DFT results

the reaction SiH3Cl* → SiH2Cl* + H* on Cu(111) | RPBE//rev-vdW-DF2 (remark: the reactant is unbound in this method, so this means little) | activation barrier relative to the adsorbed reactant 0.03 eV
Cl/GaN(0001) at θ = 0.75 Cl per surface Ga, surface Cl atom (bonded to Ga; 0.2 Å below the surface's top heavy atom; one of 3 alike) | PBEsol ΔSCF on r2SCAN+rVV10 geometries (remark: its lab check passed, but had no case like this; the slab has an unscreened polarization field) | Cl 2p3/2 core ionization energy (vacuum-level reference, calibrated using one measured peak) 204.76 eV
nickel monosilicide (No. 62), vacancy-mediated Si self-diffusion jump, 3.16 Å hop along (-0.5, 0, 0.33) in fractional coordinates | DFT (r2SCAN) (remark: not checked against measurements) | activation barrier for the jump 1.53 eV
amorphous phase of In-Ga-Zn-O with 4:2:3 cation stoichiometry, O atom (bonded to 2 In and 2 Zn; 3.39 Å from the defect) at an O vacancy holding one H (charge +1; as H on metal; the missing O was bonded to 3 In and 1 Zn; nearest metals In at 1.9 Å, Zn at 2.0 Å, In at 2.5 Å, In at 3.1 Å and Zn at 3.5 Å) | LAK on r2SCAN geometries (remark: such values missed their lab check; a learned potential made the glass) | ¹⁷O quadrupolar coupling constant C_Q -1.98 MHz
solid Hf(C17H29)(C7H7) (C17H29 has SMILES CC(C)c1c[c-](C(C)C)c(C(C)C)c1C(C)C, C7H7 has SMILES C1=CC=C[CH-]C=C1), hypothetical molecular crystal built by substitution into the Zr analogue's structure, P21/c, 4 f.u. per primitive cell | rev-vdW-DF2 | average Hf–C bond length 2.386 Å | closest approach of carbon and hydrogen atoms in different molecules 2.65 Å | smallest intermolecular H–H separation 2.09 Å | smallest intermolecular C–C separation 3.56 Å
InGaZnO$_4$ (R3m) containing 1.4×10²¹ cm⁻³ of Ge_Zn defects (11.1% of Zn sites), Ga and Zn on separate crystal planes, periodically arranged neutral dopants, cell fixed to the undoped r2SCAN one, spin-orbit interaction omitted | TASK on r2SCAN geometries (remark: the same calculation in HSE06 missed its lab check) | theoretical E$_g$(doped) − E$_g$(undoped), taken between host-like band edges -0.090 eV
5-fold site of α-AlF$_3$(01$\bar{1}$2), reaction Al* + 3 F* + 3 SiH4(g) → Al vacancy + AlH3(g) + 3 SiH3F(g) at a top Al atom (originally bonded to 5 F), in-plane supercell area: 1.92 nm2 | RPBE//r2SCAN+rVV10 (remark: r2SCAN+rVV10 missed its lab check on which materials etch) | total reaction energy per atom removed 5.12 eV
p(2×1)-O/Mo(110) (0.5 ML, threefold hollow), C atom (in C8H10O2Ru; bonded to 3 C and Ru; one of 2 alike) of reacted tricarbonyl(2,3-dimethylbutadiene)ruthenium (split into C8H10O2Ru (on Mo and O) and CO (on Mo)), surface coverage 0.89 nm⁻² | r2SCAN on r2SCAN+rVV10 geometries (remark: other products may be lower) | net Bader charge of the carbon atom in the ground state -0.08 e | QTAIM charge of C in the presence of the core hole, including the hole's charge -1.21 e | Bader electrons gained by the adsorbate upon core-hole creation (overestimates the charge transfer) 0.84 | range (max − min) of C 1s shifts over like atoms in the initial-state approximation 0.07 eV
glassy In$_2$O$_3$, In atom (bonded to 5 O at 2.10 to 2.20 Å), pristine structure from quench run 4 | LAK on r2SCAN geometries (remark: such values missed their lab check, which had only other elements; a learned potential made the glass) | C_Q(¹¹⁵In) -147 MHz
bare Ru(0001) versus methylated amorphous SiO2 (a model of SiOCH), with 2.8 Si-CH3 and 1.4 OH per nm², initial uptake of RuO4 after the inhibitor acetylacetone (enol) (100 Pa; a layer with a one-molecule gap in each cell wherever it stays), precursor at 10 Pa | transition-state theory on rev-vdW-DF2//r2SCAN+rVV10 (no better than guessing on published processes) (remark: this method missed its lab check on sticking probabilities; first steps on ideal surfaces, not a film's selectivity; one patch of a glass that a learned potential made; the slab may have a lower form; this approach missed its lab check on selectivity; uptake on Ru(0001) may be too high; uptake on SiOCH may be too low) | log10 of the uptake rate ratio of Ru(0001) to SiOCH at 150 °C 13.8 | log10 of the uptake rate ratio of Ru(0001) to SiOCH at 250 °C 11.9 | log10 of the uptake rate ratio of Ru(0001) to SiOCH at 350 °C 10.6
amorphous phase of In-Ga-Zn-O with 1:1:2 cation stoichiometry, O atom (bonded to 4 In; 3.84 Å from the defect) at interstitial H (charge +1; as a hydroxyl; nearest metals Ga at 2.4 Å, Zn at 2.6 Å, Zn at 2.8 Å, Ga at 2.8 Å and In at 3.0 Å) | DFT (r2SCAN) (remark: not checked against measurements; a learned potential made the glass; without the cell's charged background, about 0.2 eV higher per unit of positive charge; with the core hole its sign may differ) | initial-state chemical shift of the O 1s binding energy from its mean in the defect-free film -0.25 eV | initial-state O 1s core-level binding energy shift relative to the same atom in the defect-free structure 0.07 eV
amorphous Al2O3 with 7.2 OH per nm², bis(cyclopentadienyl)dihydridomolybdenum adsorbed, 1.11 nm² cell | r2SCAN+rVV10 (remark: not checked against measurements; one patch of a glass that a learned potential made; the slab has a lower form) | adsorption energy for molecular (undissociated) adsorption, negative if favorable -1.13 eV
gas-phase dissociative electron attachment e⁻ + tBuI → CH3CICH3 + CH3⁻, parent molecule: tert-butyl iodide | r2SCAN-D4//ωB97X-D3(BJ) (remark: not checked against measurements) | thermodynamic threshold energy at 0 K 3.40 eV
the gas-phase reaction Si(iPr)(NMe2)3 → Si(NMe2)3 + iPr | a collision-limit estimate on r2SCAN-D4//PBE0-D3(BJ) (remark: not checked against measurements) | maximum possible log10 k∞ at 200 °C, k∞ in s⁻¹ -12.7 | maximum possible log10 k∞ at 300 °C, k∞ in s⁻¹ -6.8 | maximum possible log10 k∞ at 400 °C, k∞ in s⁻¹ -2.6
wurtzite AlN with Mg on 8.33% of the cation sites and Si on 8.33% of the cation sites, (0001) film at -2% biaxial strain, one quasi-random Al40Mg4Si4N48 cell, single domain | DFT (LDA) (remark: not checked against measurements) | piezoelectric stress coefficient e$_{33}$ 1.27 C/m² | piezoelectric stress coefficient e$_{31}$ -0.77 C/m² | piezoelectric stress coefficient e$_{15}$ -0.51 C/m² | thin-film piezoelectric stress constant e31,f (clamped) -1.12 C/m²
melt-quenched amorphous InGaZnO$_4$ (quench rate 270 K/ps), O atom (neighbours Ga at 1.84 Å (which has 4 O), Ga at 1.91 Å (5 O), Zn at 2.02 Å (5 O)), pristine structure from quench run 5 | r2SCAN ΔSCF (remark: not checked against measurements; a learned potential made the glass) | ΔE$_B$(O 1s) with respect to the pristine-film O average -0.42 eV
fcc Al Σ5(210)[001] symmetric tilt grain boundary with substitutional Hg, Hg boundary coverage Γ = 1/(0.18 nm²), extension normal to the boundary at 0 K with the in-plane lattice clamped, bicrystal with 32 sites, least width 4.0 Å and 15 Å between adjacent boundaries | DFT (PBEsol) (remark: not checked against measurements) | gain in theoretical tensile strength over the clean boundary (negative if weakened) -24.6 %
β-phase ZrF$_4$($\bar{1}$11), reaction Zr* + 4 F* + 3 Sn(acac)2(g) → Zr vacancy + ZrF(acac)3(g) + 3 SnF(acac)(g) at a top Zr atom (originally bonded to 6 F), in-plane supercell area: 1.80 nm2 | HSE06-D3(BJ)//r2SCAN+rVV10 (remark: r2SCAN+rVV10 missed its lab check on which materials etch) | total reaction energy per atom removed 1.59 eV
Y-doped polar orthorhombic ZrO$_2$ (Pca2₁) with Y on 6.25% of cation sites and charge-compensating vacancies on 1.56% of O sites, (001) film, +1% biaxial strain, Zr$_{30}$Y$_2$O$_{63}$ SQS cell, single domain, axis 1 = long axis, axis 3 ∥ P (fluorite reference) | r2SCAN+rVV10 (remark: not checked against measurements) | d$_{33}$,eff of a clamped film along the film normal -5.09 pm/V
Ni(iPr-dad)2 adsorbed on Al/Ni-terminated NiAl(110), iPr-dad: 1,4-diisopropyl-1,4-diazabutadiene | r2SCAN+rVV10//rev-vdW-DF2 (remark: the same calculation in rev-vdW-DF2 missed its lab check) | binding energy to the surface (negative if bound) -1.22 eV | formation energy ΔE$_f$ with respect to solid nickel and gaseous CH$_4$, NH$_3$ and H$_2$ 16.66 eV
atomic H adsorbed on Ru(0001) precovered with 1.9 PhEt per nm², 1.59 nm² cell, PhEt: ethylbenzene | optB88-vdW//rev-vdW-DF2 (remark: the same calculation in rev-vdW-DF2 missed its lab check on clean surfaces; the clean surface's cell may differ in width) | change in adsorption energy relative to the clean surface (positive = weaker binding) 0.03 eV
the aqueous equilibrium [GaCl2(H2O)4]⁺ ⇌ [GaCl2(OH)(H2O)2] + H2O + H⁺ | PBE0-D3(BJ)/SMD//B3LYP-D4 with 12 explicit outer waters (remark: the same calculation in ωB97M-V/SMD missed its lab check; the method's mean absolute error on like measurements is 2.2 log units) | acid dissociation exponent at 25 °C -0.7
ZrO$_2$ in the polar orthorhombic Pca2_1 phase, film orientation (001), biaxial strain ε = +3% | DFT (LDA) (remark: not checked against measurements) | unit-cell parameter a 5.370 Å | lattice constant b 5.167 Å | unit-cell parameter c 4.936 Å
gas-phase ion-pair formation e⁻ + PhOMe → C7H7O⁺ (SMILES [CH2]Oc1ccccc1) + H⁻ + e⁻, parent molecule: anisole | PBE0-D3(BJ)//ωB97X-D3(BJ) (remark: not checked against measurements) | thermodynamic threshold energy at 0 K 10.37 eV
Ta (Im-3m) | RPBE on rescaled r2SCAN geometries (remark: not checked against measurements) | bulk Sharvin conductance per unit area in the [10$\bar{1}$] direction at 300 K 1.68 ×10¹⁵ S/m²
In$_2$O$_3$ (cubic, Ia-3) with 6.25% Hf occupancy of the In sublattice (1.9×10²¹ cm⁻³), r2SCAN cell dimensions of the dopant-free crystal, periodic neutral dopants on 6-coordinate sites with O ligands, local point group 2, spin-orbit effects excluded | HSE06 on r2SCAN geometries (remark: this method missed its lab check; another form is close in energy, and other methods may prefer it) | E$_F$ − E$_V$ 4.269 eV | doping-induced increase in optical bandgap 1.708 eV | optical effective mass of electrons m*$_{opt}$ 0.444 m_e | ħω_p 2.44 eV
ScAlGe (No. 63), r2SCAN cell and atomic positions, with b > c > a | PBEsol + Boltzmann transport with a constant mean free path (remark: the same calculation in r2SCAN missed its lab check; a component's sign depends on the scattering that is assumed) | ordinary Hall effect (OHE) coefficient in a weak a-axis magnetic field at 295 K (negative for electrons) 2.02 ×10⁻¹⁰ m³/C | ordinary low-field Hall coefficient R$_H$ for B ∥ b at 295 K (negative for electrons) -0.498 ×10⁻¹⁰ m³/C | ordinary weak-field Hall coefficient at 295 K with the field along the c axis (negative for electron-like carriers) 8.91 ×10⁻¹⁰ m³/C | directional mean of the ordinary Hall coefficient for ω$_{cτ}$ ≪ 1 at 295 K (R$_H$ < 0 for electrons) 3.48 ×10⁻¹⁰ m³/C
the gas-phase dissociative electron attachment e⁻ + MoSF4 → MoF4 + S⁻ | B2GP-PLYP-D3(BJ)//ωB97X-D3(BJ) (remark: not checked against measurements) | thermodynamic threshold energy at 0 K 2.11 eV
In-Zn-O in the amorphous phase (In:Zn at. ratio 1:3), Zn atom (bonded to 4 O at 1.92 to 2.13 Å), pristine structure from quench run 1 | DFT (r2SCAN) (remark: such values missed their lab check; a learned potential made the glass; the sign means little, as η is near 1) | ⁶⁷Zn NQCC (C_Q) 33.9 MHz | electric field gradient asymmetry parameter 0.95
Pt$_3$Tl$_2$ (No. 194), r²SCAN geometry | PBEsol + Boltzmann transport with a constant relaxation time (remark: the same calculation in r2SCAN missed its lab check on Hall coefficients for a constant mean free path; the mean Hall coefficient's sign depends on the scattering that is assumed) | ordinary Hall effect (OHE) coefficient in a weak a-axis magnetic field at 295 K (negative for electrons) -19.4 ×10⁻¹⁰ m³/C | ordinary weak-field Hall coefficient at 295 K with the field along the c axis (negative for electron-like carriers) 69.1 ×10⁻¹⁰ m³/C | directional mean of the ordinary Hall coefficient for ω$_{cτ}$ ≪ 1 at 295 K (R$_H$ < 0 for electrons) 10.1 ×10⁻¹⁰ m³/C
gaseous GeH⁻, triplet, anion of: germylidyne radical | PBE0-D3(BJ)//ωB97X-D3(BJ) (remark: the singlet is spin-contaminated, so the true gap is probably about twice this) | singlet–triplet electronic energy gap (E$_S$ − E$_T$) 0.24 eV
polar orthorhombic (Pca21) HfO2 with Y on 18.8% of the cation sites and compensating vacancies on 4.69% of the O sites, stress-free, one quasi-random Hf26Y6O61 cell, single domain, axis 1 the long one and 3 along the polarization as counted from fluorite | r2SCAN+rVV10 (remark: the polar phase is strongly distorted) | clamped-ion e33 0.36 C/m² | internal-relaxation part of the piezoelectric stress coefficient e33 -0.50 C/m² | clamped-ion C33 440 GPa